We ran r2SCAN+rVV10 on Sn₂NiSr (space group Cmcm) and found that its bulk modulus K is 67 GPa.

We ran r2SCAN+U on CoZnSi₂O₆ (space group C2/c) and found that its bulk modulus K is 103 GPa.

When VIrO₅ (space group C2/c) is calculated with r2SCAN+U, the bulk modulus K is 66 GPa.

We ran r²SCAN on GaAgMg (space group Immm) and found that its bulk modulus K is 69 GPa.